Within r2SCAN, LiTaF₆ (space group C2/m) (remark: doubtful) is found to have a harmonic mean of the directional hole effective masses of 3.960 m_e.
Cu₂CaSnSSe₃ (space group Cm) was studied in PBEsol (remark: doubtful), where its harmonic mean of the directional hole effective masses equals 0.673 m_e.